Simulation summary

[r2SCAN+rVV10] clean Ir(111) surface, band of the symmetric C-H stretch of CH3 bonded to C (the lower in wavenumber of 2 such; one mode per cell) at the reacting site after the step ZnEt2 → ZnEt* + Et*, 1.0 nm² cell (remark: noisy force constants; the product may have lower forms): k∥ (Cartesian, interatomic, along the bond) = 28.1 eV/Å²